Computed values

According to r2SCAN+rVV10, potassium tellurate(IV) in P-3 has a crystal density of 3.61 g/cc, an energy relative to competing phases of 7 meV atom⁻¹ and a cohesive energy E_c of 3.82 eV/atom.

According to DFT-r2SCAN, FeSc15O24 in R-3 (remark: the magnetic order is undecided) has a magnetic moment of 0.12 Bohr magnetons per atom.